crystal & space group & case & functional & result \\
\hline
CoPSe & P2$_1$3, No. 198 & neutral Se vacancy (VSe), relative to the pure elements, supercell of 48 atoms & PBEsol & defect formation enthalpy ΔH$_f$ 3.74 eV \\
NaH$_3$N$_2$C$_2$O$_3$ & P2$_1$/m, No. 11 & F-for-O substitution (FO) (site 1 of 3), 1 out of 12 & HSE06 & computed maximum bandgap in the neighbourhood of the Fermi energy 2.313 eV; computed highest occupied to lowest unoccupied eigenvalue gap 2.313 eV; net magnetic moment of the simulation cell (spin only) 1 μB; maximum local spin moment 0.339 μB \\